First-principles data

Task: estimate the r2SCAN meta-GGA result for ZnBeAlPN4 [I-4].
Answer: theoretical volume deformation potential aV of the bandgap 0.14 eV, bandgap shift per unit pressure -0.7 meV per GPa and theoretical derivative of the smallest direct bandgap with respect to ln V 0.37 eV

Task: estimate the r2SCAN meta-GGA result for beryllium aluminate (BeAl2O4) [Fd-3m].
Answer: theoretical volume deformation potential aV of the bandgap -11.75 eV, bandgap shift per unit pressure 51.4 meV per GPa and theoretical derivative of the smallest direct bandgap with respect to ln V -11.75 eV